Calculated properties

amorphous HfO2 with 6.7 OH groups/nm², N atom (bonded to 3 C, and to Hf of the surface) of intact adsorbed NEt3, coverage 0.84 × 10¹⁴ cm⁻²; r2SCAN+rVV10 (remark: one small patch, and a learned potential made the glass); min. N-C bond distance 1.48 Å; longest N–C bond length 1.49 Å; N(adsorbate)-Hf(surface) bond distance 2.78 Å; vertical position with respect to the top non-H surface atom prior to adsorption -0.9 Å
uncovered (0001) face of ruthenium, N atom (in C2H6N; bonded to 2 C, and to Ru of the surface) of reacted W(NtBu)2(NMe2)2 (split into C10H24N3W (on Ru) and C2H6N (on Ru)), coverage 0.63 × 10¹⁴ cm⁻²; r2SCAN+rVV10 (remark: other products may be lower); min. N-C bond distance 1.42 Å; longest N–C bond length 1.43 Å; N(adsorbate)-Ru(surface) bond distance 2.06 Å; vertical position with respect to the top non-H surface atom prior to adsorption 2.1 Å
amorphous InGaZnO4 with 6.9 OH groups/nm², N atom (in C10H31N5Ta; bonded to 2 C and Ta; one of 3 alike) of reacted Ta(NMe2)5 (turned into C10H31N5Ta (with H from the slab, on Ga and O)), coverage 0.86 × 10¹⁴ cm⁻²; r2SCAN+rVV10 (remark: one small patch, and a learned potential made the glass; the surface is metastable, as it has a lower form; other products may be lower); min. N-C bond distance 1.45 Å; longest N–C bond length 1.46 Å; nitrogen–tantalum bond length 2.01 Å; vertical position with respect to the top non-H surface atom prior to adsorption 2.3 Å
SiO2(101) (α-cristobalite, single SiOH: 4.9 nm⁻²), N atom (in C4H12NO3Si; bonded to 2 C and Si; accepting an H bond from O) of the adsorbed product of the step O-SiMe2(NMe2)* + O3 → O-SiMe2(NMeCH2-OOOH)* (earlier: SiMe2(NMe2)2 binds at O-H and loses NMe2 as HNMe2), coverage 0.61 × 10¹⁴ cm⁻²; r2SCAN+rVV10 (remark: the product may have lower forms); min. N-C bond distance 1.46 Å; longest N–C bond length 1.48 Å; nitrogen–silicon bond length 1.78 Å; d(H···A) of the H-bond accepted from O 1.62 Å; vertical position with respect to the top non-H surface atom prior to adsorption 1.8 Å